Computed values

- In3Al2GaS3Se3 (Cm): PET-OMat-S+D3(BJ) (machine-learned potential) Hill-averaged shear modulus GH 18.11 GPa, E_VRH 45.44 GPa, ω_max(Γ) of the simulation cell 369.3 cm⁻¹, E_mix (ref. InGaSSe and InAlSSe, both P3m1) -3.372 meV atom⁻¹
- In4Ga4AsP3Sb4 (P3m1): DFT-LDA (remark: doubtful: it includes the strain energy of another functional's geometry) E_mix (ref. GaInAsSb and GaInPSb, both P3m1) 0.122 meV atom⁻¹